Calculated properties

As measured, unstrained CsNO3 (hexagonal, P31) has a refractive index of 1.55. With SOGGA, we obtain for CsNO3 in Pmmn (+2% biaxial (100) strain at constant perpendicular cell length) a minimum optical phonon frequency ω_min at the Γ point (imaginary modes negative) of 40.12 cm-1, an average electronic part of the relative permittivity of 2.486 and a n∞ (orientational average) of 1.577.
Calculations on BiSbIn2O6 in Pmn21 (+2% uniaxial strain along [001], other dimensions held) with PBEsol yield a minimum optical phonon frequency ω_min at the Γ point (imaginary modes negative) of 66.20 cm-1, an average electronic part of the relative permittivity of 6.387 and a n∞ (orientational average) of 2.527.
Calculations on Zn2Pt4Y3Ca in C2 with r2SCAN yield a minimum optical phonon frequency ω_min at the Γ point (imaginary modes negative) of 74.49 cm-1.
Calculations on SrCa5O6 in C2/m (-0.5% biaxial strain in the (001) plane) with r2SCAN yield a minimum optical phonon frequency ω_min at the Γ point (imaginary modes negative) of 155.2 cm-1, an average electronic part of the relative permittivity of 3.530 and a n∞ (orientational average) of 1.879.
With PBEsol, we obtain for TiW2C2Si in Cm a minimum optical phonon frequency ω_min at the Γ point (imaginary modes negative) of 139.6 cm-1.
With PBEsol, we obtain for YVO4 in I41/amd (+4.5% shear strain between [001] and [100]) a minimum optical phonon frequency ω_min at the Γ point (imaginary modes negative) of 87.95 cm-1.
Calculations on Ru3WTi4 in P4/mmm (lattice fixed to that of Ti4WCo3) with r2SCAN yield a minimum optical phonon frequency ω_min at the Γ point (imaginary modes negative) of 83.80 cm-1.
With SevenNet-0 (machine-learned potential), we obtain for LuAu5 in F-43m a minimum optical phonon frequency ω_min at the Γ point (imaginary modes negative) of -44.45 cm-1.
With HISS, we obtain for RhZr2 in I4/mcm a minimum optical phonon frequency ω_min at the Γ point (imaginary modes negative) of 102.2 cm-1.
Calculations on ordered GaP0.2As0.6Sb0.2 in R3m (uniaxially strained by +2.25% along [11-20]) with GFN1-xTB (tight binding) yield a minimum optical phonon frequency ω_min at the Γ point (imaginary modes negative) of 25.12 cm-1.
Calculations on ordered Hg0.5Cd0.5S0.75Te0.25 in R3m with r2SCAN yield a minimum optical phonon frequency ω_min at the Γ point (imaginary modes negative) of 13.92 cm-1.
In the lab, ScF3 (Pm-3m) shows a refractive index of 1.401 (at 589 nm, only one index listed). Calculations on ReO3-type ScF3 with PBEsol yield a minimum optical phonon frequency ω_min at the Γ point (imaginary modes negative) of 129.4 cm-1, an average electronic part of the relative permittivity of 2.243, a n∞ (orientational average) of 1.498 and a birefringence n∥ − n⊥ relative to the optic axis of 0.000.
With optB88-vdW, we obtain for Co2RuV in P4/mmm a minimum optical phonon frequency ω_min at the Γ point (imaginary modes negative) of 159.4 cm-1.
Calculations on SnCl4 in C2/c (at 3 GPa) with PET-MAD-S 1.6+D3(BJ) (machine-learned potential) yield a minimum optical phonon frequency ω_min at the Γ point (imaginary modes negative) of 50.94 cm-1.
With PBEsol, we obtain for LiKTe in P63/mmc a minimum optical phonon frequency ω_min at the Γ point (imaginary modes negative) of 54.05 cm-1, an average electronic part of the relative permittivity of 4.498, an average linear thermal expansion coefficient at 300 K of 24.36 ×10⁻⁶ K⁻¹, an α⊥c(300 K) of 21.56 ×10⁻⁶ K⁻¹, a linear thermal expansion coefficient parallel to the c axis at 300 K of 29.97 ×10⁻⁶ K⁻¹ and a Grüneisen γ(300 K) of 1.022.
Calculations on Ga6Sr4O12Te in I-43m (lattice fixed to that of Sr4Al6O12Te) with PBEsol yield a minimum optical phonon frequency ω_min at the Γ point (imaginary modes negative) of -65.87 cm-1.
Calculations on Cu2TeBr6 in R-3 (ε = +2.4% along [1-100], all other strain components zero) with r2SCAN+D3(BJ) yield a minimum optical phonon frequency ω_min at the Γ point (imaginary modes negative) of 44.22 cm-1.
With r2SCAN, we obtain for HfPb2 in P4/nmm a minimum optical phonon frequency ω_min at the Γ point (imaginary modes negative) of 22.09 cm-1.
With PET-OMat-S+D3(BJ) (machine-learned potential), we obtain for ScYN2 in Pmmn ((001)-plane biaxial strain: +1.5%) a minimum optical phonon frequency ω_min at the Γ point (imaginary modes negative) of 47.82 cm-1.
Calculations on Mo6TaTi in Amm2 with PBEsol yield a minimum optical phonon frequency ω_min at the Γ point (imaginary modes negative) of 159.2 cm-1, an electron-phonon coupling constant λ of 0.277 and a mean free path le of conduction electrons at 300 K of 14.65 nm.
Calculations on Ba2N2H in C2/c with r2SCAN yield a minimum optical phonon frequency ω_min at the Γ point (imaginary modes negative) of 64.48 cm-1.
Calculations on ordered Ga0.5Al0.5BP2 in Amm2 with PET-MAD-S 1.6 (machine-learned potential) yield a minimum optical phonon frequency ω_min at the Γ point (imaginary modes negative) of 118.8 cm-1.
Calculations on CdLaHg4 in P4/mmm with r2SCAN yield a minimum optical phonon frequency ω_min at the Γ point (imaginary modes negative) of 28.93 cm-1.
With PBEsol, we obtain for ScInN2 in R3m (-0.75% uniaxial strain along [0001]) a minimum optical phonon frequency ω_min at the Γ point (imaginary modes negative) of 107.1 cm-1.